First-principles data

At the r²SCAN level, an ordered alloy with Sb substituting for 1 of 16 Ru atoms in Ru (P6_3/mmc) (neutral Ru15Sb cell of symmetry P-6m2, in tension along [0001], other stresses relaxed) (remark: run without spin, though a magnetic state lies lower at the highest stress) shows a volumetric strain at a tensile strain of 10.9% of 6.5 % and a volumetric strain at a tensile strain of 12.5% of 7.3 %. According to r²SCAN, an ordered alloy with P on 1 of 16 Cu sites in Cu (Fm-3m) (neutral Cu15P cell of symmetry Im-3m, in tension along [110], other stresses relaxed) has a volumetric strain at a tensile strain of 1% of 0.3 %, a volumetric strain at a tensile strain of 2.5% of 0.7 %, a volumetric strain at a tensile strain of 5% of 1.1 %, a volumetric strain at a tensile strain of 6.2% of 1.3 %, a volumetric strain at a tensile strain of 7.5% of 1.4 % and a volumetric strain at a tensile strain of 8.8% of 1.4 %. At the r²SCAN level, ZrN (Fm-3m) (in biaxial tension in (111), equal strains in the plane, free along its normal) shows a change in volume when biaxially strained by 0.8% of 0.9 %, a change in volume when biaxially strained by 2% of 2.4 %, a change in volume when biaxially strained by 4% of 4.9 %, a change in volume when biaxially strained by 6% of 7.5 %, a change in volume when biaxially strained by 8% of 10.2 % and a change in volume when biaxially strained by 10% of 12.8 %. According to r²SCAN, AlP (F-43m) (in tension along [100], other stresses relaxed) has a volumetric strain at a tensile strain of 30% of 17.2 %. At the r²SCAN level, CaO (Fm-3m) (in tension along [111], other stresses relaxed) (remark: past the first instability in r2SCAN) shows a volumetric strain at a tensile strain of 35% of 35.2 %, a volumetric strain at a tensile strain of 37.5% of 39.1 %, a volumetric strain at a tensile strain of 40% of 43.2 %, a volumetric strain at a tensile strain of 42.5% of 47.4 %, a volumetric strain at a tensile strain of 45% of 51.8 % and a volumetric strain at a tensile strain of 47.5% of 56.3 %. At the r²SCAN level, Al3Ta (I4/mmm) (D022 structure, under a constant hydrostatic pressure of 4 GPa, in tension along [001], other stresses relaxed, stress and strain counted from the hydrostatic state) (remark: past the first instability in r2SCAN) shows a volumetric strain at a tensile strain of 32.5% of 26.2 %. According to r²SCAN, SiC (F-43m) (in biaxial tension in (110), equal strains in the plane, free along its normal) has a change in volume when biaxially strained by 0.8% of 1.4 %, a change in volume when biaxially strained by 2% of 3.5 %, a change in volume when biaxially strained by 4% of 7.3 %, a change in volume when biaxially strained by 6% of 11.1 %, a change in volume when biaxially strained by 8% of 15.1 % and a change in volume when biaxially strained by 10% of 19.3 %.